Computed values

Task: estimate the DFT-PBEsol result for HfSiO4 (010) (Cmmm) (film thickness 6.6 Å).
Answer: ionisation energy 7.32 eV

Task: estimate the DFT (LDA) result for a N_i[0] center in In4AlGaN6 (Cm) (simulation box of 36 atoms).
Answer: M_tot per cell 1.074 μ_B and largest atomic spin magnetic moment 0.540 μ_B

Q: What does DFT-r2SCAN give for a neutral La vacancy in LaIrSi3 (I4mm) (25-atom cell)?
A: The D(E) averaged from about 0.4 eV below to about 0.4 eV above E_F is 0.308 states/eV per atom.

Task: estimate the DFT-PBEsol result for Na4TeSeO6 (P3).
Answer: volume 14.8 Å^3/atom

Task: estimate the DFT-PBEsol result for AgCu5Sn2 (Amm2).
Answer: bulk modulus B_0 122 GPa

Task: estimate the DFT (LDA) result for the (010) surface of MnPd4Zn (P21/m) (6.2 Å film) (remark: not the ground state).
Answer: electron work function 4.82 eV

Task: estimate the DFT-r2SCAN result for WVO4 (P2_1).
Answer: average nearest-neighbor distance around W (CN = 6) 1.979 angstrom

Q: What does DFT-PBEsol give for Li5ReO6 (C2/m)?
A: The formation energy per atom is -2.03 eV/atom.